Simulation summary

| Formula | Symmetry | Case | Method | Remark | Result |
|---|---|---|---|---|---|
| α-quartz SiO2 | P3221 | Cr on Si's site, charge -1, spin 3/2, about C2 symmetry, nucleus: O with 2 Si at 1.61 to 1.63 Å, 4.4 Å from the atom with the most spin, mean of 2 alike | hybrid DFT (HSE06) | - | isotropic ¹⁷O HFCC -0.57 MHz; b(¹⁷O) in A∥ = a + 2b -0.20 MHz; nuclear quadrupole coupling constant of ¹⁷O -4.99 MHz; EFG asymmetry (Vxx − Vyy)/Vzz 0.33; spin-up minus spin-down electron count in the atom's Voronoi cell 0.002 electrons; PAW-sphere p spin population of the atom 0.001 electrons |
| amorphous InGaZnO4 of low density (5.24 g/cm³) | - | Zn atom (with a share of the trapped electrons; neighbours O at 2.03, 2.13 and 2.15 Å; nearest metal Ga at 2.51 Å; 1.64 Å from the defect) at an O vacancy holding one H (charge -1; as H on metal; the missing O was bonded to 1 Ga and 2 Zn; nearest metals Zn at 1.6 Å, Ga at 1.7 Å, Zn at 2.1 Å, Zn at 2.8 Å and Zn at 3.7 Å) | DFT (r2SCAN) | a learned potential made the glass; it may ionize in a larger cell; metals trap two of the electrons, and in HSE06 such forms are almost never as stable as charge +1 | gain ΔNs in sphere-integrated s-state occupation, referenced to the same atom in the defect-free system 0.08 |
| clean Si(001)-2×1, strained by −3.0% in its plane | - | neutral C atom on Si's site, 2.22 nm² cell | r2SCAN+rVV10 | its k-points omit Γ, so the gap may be too wide | highest occupied level of the slab (with C in the top atomic layer, relative to vacuum) -5.23 eV; lowest unoccupied level of the slab (with C in the top atomic layer, relative to vacuum) -4.60 eV; highest occupied level of the slab (with C in the second atomic layer, relative to vacuum) -5.28 eV; lowest unoccupied level of the slab (with C in the second atomic layer, relative to vacuum) -4.63 eV |
| pristine Ru(0001) | - | reaction AlCl3 → AlCl2* + Cl* at a full inhibitor layer of (dimethylamino)trimethylsilane (bound by SiMe3(NMe2) → SiC5H14N* + ½ H2; 1.9 per nm²), less one molecule per cell,, 1.57 nm² cell | r2SCAN+rVV10 | an unconfirmed saddle | d(Al–Cl) of the reacting pair at the TS 2.46 angstrom; d(Al–Ru) of the reacting pair at the TS 2.67 angstrom; d(Cl–Ru) of the reacting pair at the TS 2.47 angstrom |
| gas-phase dissociation C3H8⁺ → iPr + H⁺ | - | parent molecule: propane | ωB97M-V//ωB97X-D3(BJ) | not checked against measurements | reaction energy for dissociation at 0 K 6.90 eV |
| monoclinic hafnia | #14 | substitutional Mo on the Hf site (Mo_{Hf}), net spin 1 μB at charge -3 and 0 μB at charge -4, in a metastable form at charge -3 | DFT (r2SCAN) | one charge is never the lowest (negative U); one charge would lose its carrier to a band; the host also self-traps holes; such energies were too low in their lab check | vertical luminescence energy for valence-band hole capture, initial defect charge -4 3.88 eV |
| Mo(CO)6 adsorbed on Mo(111) | - | - | rev-vdW-DF2 | - | shortest molybdenum-molybdenum bond from adsorbate to surface 2.83 angstrom; closest C(ads)–Mo(surf) contact 2.01 angstrom; closest O(ads)–Mo(surf) contact 2.04 angstrom; largest Mo-C bond length inside the adsorbate 2.30 angstrom; largest C-O bond length inside the adsorbate 1.38 angstrom |